Relaxed structures from a DFT study of an ordered monolayer of the amine C10H6F17N (R-NH2 → RNH2*, R = 1H,1H,2H,2H-perfluorodecyl) on bare Cu(110)

They can include metastable forms, forms that only their symmetry keeps from distorting, and reference structures, such as a clean host or a free molecule. Many lattices were held, and may come from another functional. Learned potentials proposed many of the starting structures, and made any amorphous part.

A slab (20 C, 36 Cu, 34 F, 12 H and 2 N atoms), relaxed in rev-vdW-DF2 with the first 12 atoms held:
104
Lattice="2.5175 10.6809 0 -5.035 0 0 0 0 42" pbc="T T F"
Cu -3.776 1.78 1
Cu -1.259 1.78 1
Cu -1.259 5.34 1
Cu 1.259 5.34 1
Cu -1.259 8.901 1
Cu 1.259 8.901 1
Cu -2.518 0 2.259
Cu 0 0 2.259
Cu -2.518 3.56 2.259
Cu 0 3.56 2.259
Cu -2.518 7.121 2.259
Cu 0 7.121 2.259
Cu -3.775 1.787 3.567
Cu -1.259 1.788 3.568
Cu -3.772 5.337 3.572
Cu -1.262 5.337 3.569
Cu -1.264 8.9 3.566
Cu 1.261 8.898 3.565
Cu -2.518 -0.001 4.809
Cu 0 3.57 4.823
Cu -2.518 7.112 4.837
Cu -0.002 7.112 4.833
Cu -0.003 0.003 4.874
Cu -2.519 3.573 4.901
Cu -3.775 1.781 6.163
Cu -1.267 1.778 6.165
Cu -1.261 5.346 6.198
Cu 1.26 5.345 6.199
Cu -1.263 8.895 6.162
Cu 1.253 8.902 6.155
Cu -2.539 0.003 7.287
Cu -0.002 3.529 7.293
Cu 0.002 0.015 7.43
Cu -2.521 7.149 7.364
Cu 0.005 7.147 7.379
Cu -2.512 3.501 7.509
H -3.26 5.086 9.241
H -0.882 5.369 9.347
H 1.578 9.445 9.398
N 2.247 10.228 9.449
N -2.652 4.284 9.472
H -1.638 1.1 9.692
H -1.909 9.849 9.823
H -3.172 3.67 10.11
C -1.412 4.768 10.107
C -0.782 0.674 10.245
H 0.003 1.447 10.263
H -0.785 3.897 10.351
F 0.309 6.84 10.923
H -2.342 6.461 11.096
C -1.681 5.619 11.358
H 0.543 10.183 11.649
C -1.194 0.283 11.67
F -2.861 1.991 11.795
C -0.408 6.188 11.928
H -2.181 5.028 12.139
H 2.181 10.558 12.23
C -1.737 1.47 12.436
F 0.416 5.183 12.406
F -0.807 2.491 12.473
F -1.377 8.252 12.569
C -0.533 7.273 13.05
F 0.7 7.839 13.231
F -3.262 0.312 13.813
C -2.152 1.117 13.899
F -3.42 3.101 14.266
F -2.217 6.096 14.261
F -1.133 0.389 14.445
C -1.045 6.781 14.449
C -2.464 2.32 14.855
F -1.322 3.055 14.998
F -0.115 5.926 14.959
F -2.276 8.747 14.993
C -1.299 7.934 15.489
F -0.143 8.651 15.615
F -4.14 1.219 16.143
C -2.961 1.891 16.285
F -2.032 1.048 16.821
F 0.91 3.919 16.755
F -2.893 6.726 16.784
C -1.742 7.45 16.918
C -3.189 3.081 17.289
F -2.016 3.763 17.436
F -0.768 6.647 17.428
F 2.043 9.422 17.438
C -2.007 8.62 17.939
F -0.862 9.354 18.069
F 0.201 1.917 18.578
C -3.672 2.624 18.715
F 0.124 4.605 19.227
F -2.721 1.809 19.255
F 1.424 7.448 19.268
C -2.447 8.154 19.369
C -3.935 3.793 19.724
F -2.789 4.52 19.88
F -1.482 7.351 19.901
F 1.383 10.161 19.951
C -2.698 9.314 20.393
F -1.564 10.013 20.623
F -0.505 2.629 21.095
C 0.644 3.339 21.153
F 1.923 8.764 21.555
F -3.442 2.589 21.751
F 0.431 4.447 21.897

A slab (20 C, 36 Cu, 34 F, 12 H and 2 N atoms), relaxed in rev-vdW-DF2 with the first 12 atoms held:
104
Lattice="5.035 0 0 0 10.6809 0 0 0 42" pbc="T T F"
Cu 1.259 1.78 1
Cu 3.776 1.78 1
Cu 1.259 5.34 1
Cu 3.776 5.34 1
Cu 1.259 8.901 1
Cu 3.776 8.901 1
Cu 0 0 2.259
Cu 2.518 0 2.259
Cu 0 3.56 2.259
Cu 2.518 3.56 2.259
Cu 0 7.121 2.259
Cu 2.518 7.121 2.259
Cu 1.259 1.783 3.577
Cu 3.776 1.783 3.579
Cu 1.256 5.334 3.575
Cu 3.778 5.333 3.572
Cu 1.26 8.903 3.573
Cu 3.775 8.904 3.573
Cu 0 -0.001 4.827
Cu 2.516 3.565 4.833
Cu 2.517 7.117 4.831
Cu 5.032 7.115 4.833
Cu 2.517 0 4.888
Cu 5.034 3.559 4.903
Cu 1.257 1.775 6.195
Cu 3.773 1.78 6.197
Cu 1.249 5.354 6.19
Cu 3.779 5.355 6.183
Cu 1.26 8.889 6.17
Cu 3.77 8.883 6.175
Cu 2.512 3.564 7.314
Cu 5.026 10.667 7.309
Cu 2.512 7.103 7.385
Cu 0.002 7.158 7.398
Cu 5.032 3.572 7.478
Cu 2.526 10.678 7.46
H 1.835 9.164 9.366
N 2.383 10.034 9.452
N 5.005 3.73 9.568
H 3.357 5.022 9.633
H 4.927 5.809 9.802
H 3.319 9.771 9.785
H 0.749 0.563 9.86
H 4.535 2.874 9.885
H 0.943 3.675 9.892
C 4.342 4.928 10.121
H 2.32 1.277 10.25
C 1.732 0.345 10.315
C 4.205 4.865 11.644
F 2.266 6.271 11.597
C 1.57 10.6 11.781
H 3.64 3.964 11.941
H 0.962 9.682 11.864
F 4.218 7.227 12.038
F 4.65 1.252 12.06
H 0.16 4.804 12.123
C 3.488 6.067 12.225
H 2.551 10.396 12.24
F 1.58 2.209 12.453
C 0.889 1.013 12.576
C 3.204 5.863 13.747
F 2.308 4.828 13.83
F 1.476 7.487 13.971
C 0.738 0.683 14.094
F 4.904 10.309 14.186
F 4.377 5.465 14.331
F 1.965 0.272 14.543
F 4.101 2.329 14.481
F 3.541 8.09 14.51
C 2.637 7.072 14.565
C 0.23 1.845 15.016
F 1.165 2.836 15.009
F 1.434 5.725 16.127
C 2.351 6.732 16.079
F 0.651 8.379 16.391
C 5.014 1.436 16.512
F 3.994 0.535 16.556
F 3.517 6.298 16.641
F 3.597 3.314 16.91
C 1.815 7.928 16.945
F 2.737 8.929 16.911
F 1.117 0.843 16.977
C 4.652 2.64 17.459
F 0.69 3.477 17.533
F 0.615 6.552 18.492
C 1.54 7.554 18.451
F 4.862 9.18 18.819
F 3.091 1.516 18.871
C 4.263 2.213 18.92
F 2.701 7.107 19.013
C 1.014 8.738 19.329
F 1.919 9.757 19.3
F 0.208 1.399 19.411
F 3.154 4.273 19.408
C 4.073 3.402 19.92
F 0.224 4.055 20.086
C 0.773 8.39 20.837
F 4.95 7.357 20.976
F 2.365 2.397 21.297
C 3.58 2.982 21.347
F 0.242 9.481 21.435
F 1.936 8.082 21.451
F 4.454 2.128 21.923
F 3.494 4.097 22.107

A slab (36 Cu atoms), relaxed in rev-vdW-DF2 with the first 12 atoms held:
36
Lattice="5.035 0 0 0 10.6809 0 0 0 42" pbc="T T F"
Cu 1.259 1.78 1
Cu 3.776 1.78 1
Cu 1.259 5.34 1
Cu 3.776 5.34 1
Cu 1.259 8.901 1
Cu 3.776 8.901 1
Cu 0 0 2.259
Cu 2.518 0 2.259
Cu 0 3.56 2.259
Cu 2.518 3.56 2.259
Cu 0 7.121 2.259
Cu 2.518 7.121 2.259
Cu 1.259 1.78 3.581
Cu 3.776 1.781 3.582
Cu 1.259 5.34 3.582
Cu 3.777 5.34 3.582
Cu 1.259 8.901 3.582
Cu 3.776 8.901 3.582
Cu 0 0 4.853
Cu 2.517 0 4.853
Cu 0 3.56 4.853
Cu 2.517 3.56 4.853
Cu 0 7.12 4.853
Cu 2.517 7.12 4.853
Cu 1.259 1.78 6.204
Cu 3.776 1.78 6.203
Cu 1.259 5.341 6.203
Cu 3.776 5.341 6.203
Cu 1.259 8.901 6.202
Cu 3.776 8.901 6.202
Cu 0 -0.001 7.391
Cu 2.518 -0.001 7.391
Cu 0 3.56 7.39
Cu 2.518 3.56 7.391
Cu 0 7.121 7.391
Cu 2.518 7.121 7.391

A slab (20 C, 36 Cu, 34 F, 12 H and 2 N atoms), relaxed in rev-vdW-DF2 with the first 12 atoms held:
104
Lattice="-5.035 7.1206 0 -5.035 -3.5603 0 0 0 42" pbc="T T F"
Cu -3.776 -1.78 1
Cu -6.294 1.78 1
Cu -3.776 1.78 1
Cu -1.259 1.78 1
Cu -6.294 5.34 1
Cu -3.776 5.34 1
Cu -5.035 0 2.259
Cu -2.518 0 2.259
Cu 0 0 2.259
Cu -7.553 3.56 2.259
Cu -5.035 3.56 2.259
Cu -2.518 3.56 2.259
Cu -6.288 -1.779 3.56
Cu -3.78 -1.778 3.56
Cu -6.291 1.776 3.566
Cu -3.779 1.775 3.567
Cu -6.29 5.344 3.568
Cu -3.779 5.343 3.564
Cu -7.549 -0.003 4.82
Cu -2.514 0.002 4.822
Cu -7.555 3.562 4.819
Cu -5.034 3.558 4.83
Cu -5.034 -3.555 4.879
Cu -5.034 -0.002 4.887
Cu -6.291 -1.767 6.181
Cu -3.778 -1.785 6.179
Cu -8.807 1.789 6.163
Cu -6.291 1.767 6.172
Cu -3.782 1.777 6.164
Cu -6.288 5.34 6.157
Cu -2.518 -0.004 7.297
Cu -7.501 3.558 7.326
Cu -2.566 3.562 7.327
Cu -5.026 -3.548 7.424
Cu -5.033 3.565 7.365
Cu -5.031 -0.011 7.467
H -4.864 5.61 9.422
N -5.025 6.629 9.436
N -5.254 0.431 9.501
H -6.14 0.956 9.479
H -4.126 2.185 9.593
H -0.946 -0.345 9.782
H -3.995 -2.295 9.941
H -5.438 -0.435 10.021
H -3.24 0.714 10.021
H -8.075 3.348 10.027
C -4.203 1.235 10.154
C -9.066 3.773 10.267
C -4.499 1.473 11.639
H -5.526 1.853 11.767
C -9.372 3.68 11.764
F -3.883 3.766 11.814
F -2.246 2.276 11.947
H -5.304 -2.954 11.985
F -2.886 -1.557 12.067
H -4.417 6.191 12.089
H -4.422 0.53 12.204
C -3.582 2.497 12.278
C -8.303 4.34 12.611
F -7.158 3.569 12.651
C -3.687 2.456 13.834
F -4.639 -1.448 13.961
C -3.772 -2.504 14.063
F -5.021 2.522 14.147
F -8.208 1.213 14.152
F -3.198 1.234 14.213
F -9.516 3.527 14.486
F -1.828 -1.26 14.621
F -6.649 -0.268 14.639
C -2.952 3.539 14.687
C -7.729 4.941 15.143
F -7.051 3.789 15.406
F -3.843 -0.41 16.248
C -3.432 3.558 16.196
F -4.48 4.426 16.284
C -3.284 -1.627 16.493
F -3.859 2.314 16.554
F -6.682 1.499 16.705
F -4.258 -2.487 16.914
F -1.19 -0.722 17.192
C -7.366 0.438 17.221
F -6.504 -0.607 17.4
C -2.234 -1.473 17.651
F -6.819 4.405 17.989
F -8.555 2.075 18.48
F -3.269 0.454 18.62
C -7.957 0.855 18.616
C -2.795 -0.784 18.945
F -3.863 3.501 18.988
F -5.82 1.665 19.296
F -3.823 -1.542 19.424
F -0.862 0.375 19.704
C -6.889 0.95 19.754
C -1.746 -0.586 20.091
F -6.476 -0.307 20.083
F -6.097 5.376 20.321
F -7.693 2.932 20.864
C -7.388 1.633 21.069
F -3.184 0.93 21.292
C -2.371 -0.139 21.456
F -3.443 4.555 21.55
F -3.076 -1.144 22.016
F -6.398 1.562 21.987
F -1.366 0.204 22.292

A slab (36 Cu atoms), relaxed in rev-vdW-DF2 with the first 12 atoms held:
36
Lattice="2.5175 10.6809 0 -5.035 0 0 0 0 42" pbc="T T F"
Cu -3.776 1.78 1
Cu -1.259 1.78 1
Cu -1.259 5.34 1
Cu 1.259 5.34 1
Cu -1.259 8.901 1
Cu 1.259 8.901 1
Cu -2.518 0 2.259
Cu 0 0 2.259
Cu -2.518 3.56 2.259
Cu 0 3.56 2.259
Cu -2.518 7.121 2.259
Cu 0 7.121 2.259
Cu -3.776 1.781 3.575
Cu -1.258 1.781 3.575
Cu -3.775 5.34 3.576
Cu -1.258 5.34 3.576
Cu -1.26 8.9 3.575
Cu 1.258 8.9 3.575
Cu -2.518 0 4.845
Cu -0.001 0 4.845
Cu -2.518 3.562 4.849
Cu -0.001 3.562 4.849
Cu -2.517 7.118 4.848
Cu 0.001 7.118 4.848
Cu -3.776 1.779 6.191
Cu -1.259 1.779 6.191
Cu -1.258 5.341 6.198
Cu 1.259 5.341 6.198
Cu -1.259 8.902 6.19
Cu 1.258 8.902 6.19
Cu -2.519 0 7.376
Cu -0.001 0 7.376
Cu -2.519 3.557 7.38
Cu -0.002 3.557 7.379
Cu -2.516 7.124 7.378
Cu 0.002 7.125 7.378

A slab (20 C, 42 Cu, 34 F, 12 H and 2 N atoms), relaxed in rev-vdW-DF2 with the first 14 atoms held:
110
Lattice="7.5525 7.1206 0 -5.035 3.5603 0 0 0 42" pbc="T T F"
Cu -1.259 1.78 1
Cu 1.259 1.78 1
Cu -1.259 5.34 1
Cu 1.259 5.34 1
Cu 3.776 5.34 1
Cu 1.259 8.901 1
Cu 3.776 8.901 1
Cu 0 0 2.259
Cu -2.517 3.56 2.259
Cu 0 3.56 2.259
Cu 2.518 3.56 2.259
Cu 0 7.121 2.259
Cu 2.517 7.121 2.259
Cu 5.035 7.121 2.259
Cu -1.262 1.776 3.565
Cu 1.269 1.768 3.574
Cu -1.258 5.333 3.573
Cu 1.26 5.341 3.578
Cu 3.776 5.35 3.576
Cu 1.252 8.915 3.572
Cu 3.782 8.905 3.566
Cu 0.006 3.543 4.827
Cu -5.031 3.561 4.838
Cu 2.524 3.553 4.842
Cu -0.002 7.132 4.838
Cu 2.514 7.141 4.823
Cu -2.503 3.543 4.904
Cu 5.023 7.136 4.903
Cu 1.296 1.741 6.187
Cu -1.262 1.757 6.199
Cu -1.24 5.322 6.183
Cu 1.259 5.337 6.184
Cu 3.761 5.365 6.189
Cu 1.23 8.947 6.19
Cu 3.779 8.916 6.201
Cu 0.071 3.5 7.301
Cu 2.44 7.162 7.3
Cu 0.002 0.003 7.358
Cu 2.541 3.564 7.372
Cu -0.019 7.13 7.355
Cu -2.477 3.524 7.502
Cu 5.012 7.15 7.523
H -0.476 5.107 9.26
H 3.494 6.348 9.342
N -2.271 4.075 9.519
H -2.853 4.924 9.527
N 4.431 6.748 9.512
H 0.41 8.487 9.566
H -0.305 3.463 9.92
H 7.048 6.895 9.934
C -0.904 4.388 9.981
H -2.713 3.391 10.143
H 4.286 7.603 10.06
C 5.228 5.756 10.266
C 6.56 6.322 10.75
F 1.051 6.337 10.872
H 2.184 9.042 11.018
H 4.661 5.338 11.117
C -0.844 4.975 11.396
H -1.484 5.871 11.47
F 1.431 4.302 11.665
F 5.731 8.38 11.662
F 0.788 1.462 11.769
C 0.571 5.382 11.756
C 6.42 7.205 11.973
H -1.191 4.245 12.146
C 0.237 0.515 12.603
F -3.964 2.986 12.604
F 5.678 6.571 12.947
F 2.578 7.363 12.85
C 0.669 5.979 13.194
F -0.142 7.084 13.227
F 2.913 5.316 13.639
C 2.091 6.4 13.698
F 2.008 2.607 13.864
C 0.178 1.09 14.061
F -0.692 2.144 14.057
F 0.163 5.042 14.057
C 1.559 1.578 14.64
F -2.586 4.105 14.559
F 7.253 7.235 14.884
F 4.069 8.305 14.87
C 2.113 6.976 15.164
F 1.333 8.093 15.189
F 4.331 6.241 15.656
C 3.543 7.352 15.698
F 3.437 3.459 15.92
F 1.579 6.041 16.004
C 1.505 2.062 16.138
F 0.645 3.118 16.214
C -2.144 6.067 16.732
F -1.314 4.983 16.762
F 1.03 1.043 16.908
F -2.077 2.187 16.864
C 3.56 7.907 17.17
F 2.739 8.993 17.238
F 5.81 7.253 17.642
C 4.978 8.332 17.681
F 3.087 6.94 18.01
F -0.095 7.777 18.054
C 2.811 3.095 18.183
F 2.11 4.262 18.15
C -0.836 6.962 18.841
F 2.165 2.213 19
F -0.145 5.826 19.07
C 5.021 8.891 19.143
F -3.339 2.843 19.284
F -1.259 2.15 19.406
F 3.981 4.023 20.02
F 4.658 7.944 20.032

A slab (20 C, 42 Cu, 34 F, 12 H and 2 N atoms), relaxed in rev-vdW-DF2 with the first 14 atoms held:
110
Lattice="-7.5525 3.5603 0 -2.5175 -7.1206 0 0 0 42" pbc="T T F"
Cu -3.776 -5.34 1
Cu -8.811 -1.78 1
Cu -6.294 -1.78 1
Cu -3.776 -1.78 1
Cu -1.259 -1.78 1
Cu -6.294 1.78 1
Cu -3.776 1.78 1
Cu -7.552 -3.56 2.259
Cu -5.035 -3.56 2.259
Cu -2.517 -3.56 2.259
Cu -7.552 0 2.259
Cu -5.035 0 2.259
Cu -2.517 0 2.259
Cu 0 0 2.259
Cu -6.301 -5.332 3.567
Cu -3.773 -5.345 3.564
Cu -8.809 -1.794 3.569
Cu -6.297 -1.784 3.562
Cu -3.777 -1.781 3.567
Cu -1.255 -1.779 3.563
Cu -6.298 1.796 3.564
Cu -5.038 -3.563 4.816
Cu -2.511 -3.571 4.827
Cu -7.553 -0.003 4.822
Cu -5.045 0.008 4.819
Cu -2.519 0.005 4.811
Cu -2.518 -7.116 4.887
Cu -7.553 -3.555 4.897
Cu -3.785 -1.783 6.144
Cu -3.77 -5.351 6.165
Cu -6.295 -5.33 6.166
Cu -8.811 -1.801 6.204
Cu -6.3 -1.787 6.174
Cu -1.264 -1.768 6.152
Cu -6.295 1.807 6.178
Cu -4.971 -3.561 7.313
Cu -7.562 0.024 7.322
Cu -5.053 -0.004 7.328
Cu -2.589 -0.013 7.305
Cu -2.502 -3.53 7.352
Cu -7.511 -3.553 7.479
Cu -0.035 -0.05 7.459
H -3.677 -5.795 9.122
H -6.964 -1.429 9.285
N -2.944 -6.472 9.392
H -6.776 -4.953 9.378
N -7.213 -4.03 9.518
H -2.153 -5.891 9.694
H -5.34 -3.182 9.929
H -8.111 -4.219 9.979
H -1.623 -0.954 10.017
C -6.905 -1.754 10.346
C -6.352 -3.174 10.374
F -6.211 0.508 10.376
C -0.907 -0.244 10.467
H -7.929 -1.717 10.757
H -7.613 2.716 10.835
F -4.737 -0.999 11.09
C -6.086 -0.696 11.061
H -2.535 0.953 11.291
H -6.283 -3.564 11.404
F -3.081 -4.522 11.501
C -1.613 0.457 11.639
C -3.272 -5.62 12.328
H -1.911 -0.301 12.384
F -7.836 0.06 12.441
C -6.549 -0.411 12.521
F -5.355 1.675 12.523
F -9.564 -2.572 12.599
F -6.566 -1.595 13.208
C -5.673 0.613 13.332
F -5.143 -4.629 13.377
F -2.981 -2.899 13.569
C -3.885 -5.102 13.668
F -4.518 -0.02 13.688
F -7.49 1.866 14.238
C -3.097 -3.969 14.413
F -4.011 -6.176 14.504
C -6.368 1.184 14.621
F -1.852 -4.446 14.71
F -7.705 -3.873 14.676
F -4.981 -2.925 15.43
F -6.728 0.125 15.401
C -5.482 2.172 15.464
C -3.766 -3.464 15.746
F -2.659 -1.347 15.676
F -4.325 1.538 15.812
C -2.927 -2.383 16.524
F -7.363 3.273 16.455
F -3.95 -4.532 16.572
F -7.655 -2.266 16.787
C -6.169 2.696 16.779
F -1.75 -2.953 16.916
F -4.805 -1.194 17.408
C -7.844 -3.366 17.571
F -6.398 1.629 17.599
C -3.642 -1.798 17.798
F -2.51 0.308 17.76
F -6.63 -3.905 17.889
F -3.938 -2.825 18.646
C -2.796 -0.739 18.587
F -2.133 -5.837 18.677
C -8.491 -2.866 18.906
F -1.627 -1.31 19.003
F -7.658 -1.951 19.456
F -4.658 0.46 19.537
F -8.658 -3.88 19.78
C -3.493 -0.145 19.857
F -2.664 0.777 20.398
F -3.734 -1.104 20.774

A slab (20 C, 42 Cu, 34 F, 12 H and 2 N atoms), relaxed in rev-vdW-DF2 with the first 14 atoms held:
110
Lattice="7.5525 7.1206 0 -5.035 3.5603 0 0 0 42" pbc="T T F"
Cu -1.259 1.78 1
Cu 1.259 1.78 1
Cu -1.259 5.34 1
Cu 1.259 5.34 1
Cu 3.776 5.34 1
Cu 1.259 8.901 1
Cu 3.776 8.901 1
Cu 0 0 2.259
Cu -2.517 3.56 2.259
Cu 0 3.56 2.259
Cu 2.518 3.56 2.259
Cu 0 7.121 2.259
Cu 2.517 7.121 2.259
Cu 5.035 7.121 2.259
Cu -1.259 1.794 3.568
Cu 1.263 1.785 3.575
Cu -1.261 5.341 3.573
Cu 1.265 5.347 3.575
Cu 3.776 5.34 3.573
Cu 1.264 8.892 3.573
Cu 3.775 8.904 3.563
Cu 0.002 0.007 4.829
Cu 0.005 3.576 4.837
Cu 0.002 7.115 4.838
Cu 5.038 7.125 4.823
Cu -2.521 3.57 4.893
Cu 2.522 3.563 4.851
Cu 2.527 7.118 4.902
Cu -1.257 1.825 6.18
Cu 1.273 1.783 6.185
Cu -1.259 5.325 6.206
Cu 3.778 5.347 6.189
Cu 1.264 5.358 6.209
Cu 1.264 8.869 6.187
Cu 3.776 8.908 6.18
Cu 5.065 7.133 7.296
Cu 7.52 7.131 7.307
Cu 0.048 3.548 7.362
Cu 2.524 3.584 7.396
Cu -0.034 7.12 7.359
Cu -2.529 3.528 7.491
Cu 2.547 7.112 7.497
H -3.362 5.03 9.309
H 4.974 6.504 9.35
N -2.798 4.18 9.464
H -1.02 5.252 9.53
N 2.498 7.331 9.586
H 1.484 7.311 9.747
H 2.805 8.29 9.79
H -3.365 3.526 10.015
H -0.913 3.595 10.156
C -1.539 4.501 10.151
H 2.819 5.354 10.175
C 4.666 6.401 10.418
F -1.084 0.84 10.484
C 3.144 6.357 10.502
H 5.078 5.438 10.759
C 5.367 7.508 11.187
F 4.542 8.619 11.38
H 2.806 6.501 11.542
F -0.008 6.664 11.473
C -1.724 5.024 11.585
H -2.42 5.88 11.612
F 0.597 4.561 11.856
C -0.39 5.493 12.125
H -2.125 4.237 12.244
F 1.855 9.702 12.35
C 5.891 7.055 12.586
F -0.394 1.966 12.776
F 4.875 6.416 13.247
C -1.116 1.072 13.524
F 1.396 7.357 13.646
C -0.371 5.774 13.659
F -1.27 6.774 13.918
F 1.938 5.229 13.977
F -2.192 1.719 14.053
F -4.078 3.638 14.098
F -0.805 4.632 14.28
C 1.015 6.196 14.26
C -0.182 0.562 14.679
F 1.042 2.555 15.063
F 6.734 6.67 15.34
F 3.153 7.531 15.642
C 0.253 1.653 15.722
C 1.034 6.432 15.81
F 0.303 7.547 16.097
F -0.844 2.297 16.204
F 3.124 5.422 16.34
F 0.469 5.352 16.422
C 2.474 6.619 16.4
F -3.141 3.652 16.542
F -2.159 6.163 16.919
C 1.043 1.074 16.959
C 1.875 2.152 17.729
F 4.874 7.222 17.723
F 0.139 0.531 17.823
C 2.489 7.108 17.892
F 2.197 8.441 17.918
F 1.051 3.193 18.048
F 1.534 6.439 18.601
C 3.874 6.874 18.588
F -1.672 4.172 18.816
F 3.996 5.553 18.9
C -2.484 5.226 19.053
F -1.738 6.244 19.542
F 4.214 9.01 19.632
C 4.083 7.693 19.901
F -3.404 4.883 19.977
F 5.213 7.263 20.505
F 3.039 7.514 20.74

A slab (10 C, 24 Cu, 17 F, 6 H and 1 N atoms), relaxed in rev-vdW-DF2 with the first 8 atoms held:
58
Lattice="5.035 0 0 0 7.1206 0 0 0 42" pbc="T T F"
Cu 1.259 1.78 1
Cu 3.776 1.78 1
Cu 1.259 5.34 1
Cu 3.776 5.34 1
Cu 0 0 2.259
Cu 2.518 0 2.259
Cu 0 3.56 2.259
Cu 2.518 3.56 2.259
Cu 1.261 1.776 3.574
Cu 3.773 1.774 3.574
Cu 1.261 5.346 3.574
Cu 3.772 5.347 3.574
Cu 0 0.007 4.826
Cu 2.516 3.553 4.831
Cu 5.033 3.559 4.829
Cu 2.516 0.009 4.903
Cu 1.258 1.782 6.197
Cu 3.77 1.784 6.201
Cu 1.261 5.342 6.17
Cu 3.767 5.341 6.171
Cu 5.022 7.099 7.306
Cu 2.517 3.581 7.351
Cu 5.031 3.578 7.361
Cu 2.526 7.092 7.506
H 1.299 0.821 9.481
N 2.194 0.33 9.586
H 3.614 1.87 9.622
H 2.011 6.554 10.049
C 3.166 1.154 10.332
F 0.802 2.789 10.306
F 2.653 4.022 10.422
H 3.976 0.487 10.67
C 1.854 3.159 11.142
C 2.613 1.92 11.559
F 0.346 4.921 11.566
H 1.941 1.287 12.159
H 3.447 2.23 12.207
C 1.135 4.022 12.233
F 2.916 5.577 12.551
F 0.323 3.18 12.961
C 2.008 4.829 13.249
F 0.608 6.754 13.351
F 2.679 3.935 14.038
C 1.19 5.817 14.165
F 3.048 0.13 14.595
F 0.214 5.114 14.805
F 0.672 1.432 15.217
C 2.04 6.588 15.243
C 1.224 0.524 16.077
F 2.578 5.679 16.104
F 3.054 2.008 16.482
F 0.227 6.988 16.739
C 2.061 1.327 17.129
F 0.697 3.317 17.148
F 2.616 0.459 18.02
C 1.253 2.386 17.955
F 0.281 1.796 18.682
F 2.112 3.004 18.796

A slab (10 C, 24 Cu, 17 F, 6 H and 1 N atoms), relaxed in rev-vdW-DF2 with the first 8 atoms held:
58
Lattice="-5.035 3.5603 0 -5.035 -3.5603 0 0 0 42" pbc="T T F"
Cu -6.294 -1.78 1
Cu -3.776 -1.78 1
Cu -6.294 1.78 1
Cu -3.776 1.78 1
Cu -7.553 0 2.259
Cu -5.035 0 2.259
Cu -2.518 0 2.259
Cu 0 0 2.259
Cu -6.296 -1.777 3.573
Cu -3.774 -1.784 3.572
Cu -6.296 1.777 3.571
Cu -3.774 1.784 3.574
Cu -5.034 0 4.828
Cu -2.518 0.001 4.836
Cu -0.002 -0.001 4.832
Cu -7.551 0 4.888
Cu -6.299 -1.766 6.186
Cu -3.784 -1.8 6.175
Cu -6.287 1.763 6.173
Cu -3.766 1.798 6.189
Cu -4.992 0.002 7.338
Cu -2.52 -0.035 7.348
Cu -0.034 -0.005 7.35
Cu -7.564 0.042 7.483
H -6.789 -2.069 9.258
N -7.358 -0.087 9.572
H -6.454 0.372 9.744
C -7.352 -1.492 10.016
H -8.081 0.466 10.047
H -3.354 1.702 9.981
F -0.771 -0.257 10.67
C -6.724 -1.733 11.397
H -5.713 -1.29 11.443
F -2.792 -0.28 11.598
C -1.553 0.338 11.65
H -7.328 -1.291 12.207
F -5.181 1.372 12.432
F -4.641 -3.078 12.979
C -0.891 -0.002 13.021
C -5.864 2.043 13.416
F -7.135 1.552 13.476
F -1.577 0.67 13.997
F -4.535 -0.478 14.243
F -3.856 2.177 14.687
C -5.151 1.758 14.79
C -5.154 0.247 15.223
F -6.447 -0.171 15.334
F -5.778 2.478 15.763
F -3.764 -2.27 16.048
F -3.138 0.387 16.5
C -4.431 -0.039 16.59
C -4.42 -1.55 17.005
F -5.704 -2.001 17.102
F -5.063 0.665 17.574
C -3.723 -1.86 18.373
F -2.441 -1.437 18.376
F -8.772 0.359 18.553
F -4.384 -1.278 19.394

A slab (10 C, 24 Cu, 17 F, 6 H and 1 N atoms), relaxed in rev-vdW-DF2 with the first 8 atoms held:
58
Lattice="2.5175 7.1206 0 -5.035 0 0 0 0 42" pbc="T T F"
Cu -3.776 1.78 1
Cu -1.259 1.78 1
Cu -1.259 5.34 1
Cu 1.259 5.34 1
Cu -2.518 0 2.259
Cu 0 0 2.259
Cu -2.518 3.56 2.259
Cu 0 3.56 2.259
Cu -3.779 1.784 3.569
Cu -1.255 1.786 3.568
Cu -1.256 5.334 3.567
Cu 1.257 5.334 3.566
Cu -2.518 3.558 4.826
Cu -2.517 7.115 4.832
Cu 0.003 7.12 4.829
Cu 0.001 3.557 4.901
Cu -3.777 1.765 6.177
Cu -1.251 1.761 6.18
Cu 1.253 5.348 6.18
Cu -1.245 5.352 6.178
Cu -2.503 3.567 7.283
Cu -2.514 0.012 7.383
Cu -2.512 7.094 7.374
Cu -0.007 3.586 7.465
H 0.602 2.005 9.257
N 0.216 2.947 9.433
H -2.972 3.881 9.72
H 0.23 5.618 9.744
H -0.688 2.797 9.899
C 1.134 3.717 10.301
F -2.559 6.4 10.601
C 0.51 5.064 10.661
F -2.184 0.86 11.243
H -3.649 3.158 11.216
H -0.4 4.919 11.263
C 1.49 5.912 11.441
C 0.833 7.113 12.192
F 0.366 1.125 12.418
F -2.892 5.154 12.406
F -0.879 3.182 12.91
F -0.191 6.614 12.945
C -0.745 0.802 13.137
F -2.689 2.141 13.625
C -1.334 2.161 13.703
F 2.119 7.119 14.185
F -0.196 4.729 15.046
F -2.386 4.377 15.113
C -0.937 2.471 15.191
F 0.386 2.202 15.371
C -1.182 3.965 15.603
F -1.678 1.659 16.003
F -1.714 6.52 16.847
C -1.181 4.198 17.153
F 0.366 6.027 17.367
C -0.926 5.687 17.566
F -0.209 3.435 17.734
F -2.392 3.825 17.652
F -1.214 5.835 18.876

A slab (24 Cu atoms), relaxed in rev-vdW-DF2 with the first 8 atoms held:
24
Lattice="2.5175 7.1206 0 -5.035 0 0 0 0 42" pbc="T T F"
Cu -3.776 1.78 1
Cu -1.259 1.78 1
Cu -1.259 5.34 1
Cu 1.259 5.34 1
Cu -2.518 0 2.259
Cu 0 0 2.259
Cu -2.518 3.56 2.259
Cu 0 3.56 2.259
Cu -3.776 1.781 3.575
Cu -1.259 1.78 3.572
Cu -1.256 5.34 3.574
Cu 1.259 5.339 3.573
Cu -2.517 0 4.846
Cu 0 0 4.846
Cu -2.518 3.56 4.844
Cu 0 3.56 4.847
Cu -3.775 1.78 6.192
Cu -1.258 1.779 6.19
Cu -1.258 5.34 6.189
Cu 1.262 5.34 6.188
Cu -2.515 3.56 7.369
Cu 0.003 3.558 7.373
Cu -2.517 7.119 7.375
Cu 0.002 7.12 7.374
